We ran r2SCAN+rVV10 on the removal of one surface atom as Cu(g) on copper (100) surface, bare before adsorption, with 3.9 × 10¹⁴ S atoms/cm² adsorbed (1.01 nm² cell) (remark: not checked against measurements; an upper bound) and found that its lowest removal energy found among the sites, with any ligands supplied by the surface is 4.94 eV. We ran rev-vdW-DF2//r2SCAN+rVV10 on the removal of one surface atom as LaCl3(g) on rearranged hydroxyl-terminated (OH) hexagonal La2O3(0001) slab after HCl adsorption at 3.3 molecules nm⁻² (1.20 nm² cell) (remark: not checked against measurements; a rebuilt layer, which a real surface needn't reach; an upper bound) and found that its lowest removal energy found among the sites, with any ligands supplied by the surface is 5.96 eV. When the removal of one surface atom as H2O(g) on α-quartz SiO2(0001), first with 9.7 F per nm², then with 5.6 HF per nm² adsorbed on top (1.44 nm² cell) is calculated with r2SCAN+rVV10 (remark: not checked against measurements; a rebuilt layer, which a real surface needn't reach; an upper bound), the lowest removal energy found among the sites, with any ligands supplied by the surface is 1.04 eV. When the removal of one surface atom as NH3(g) on initially bare GaN(10-10), after adsorbing 9.1 HBr per nm² (0.99 nm² cell) is calculated with rev-vdW-DF2//r2SCAN+rVV10 (remark: not checked against measurements; a rebuilt layer, which a real surface needn't reach; an upper bound), the lowest removal energy found among the sites, with any ligands supplied by the surface is 0.43 eV.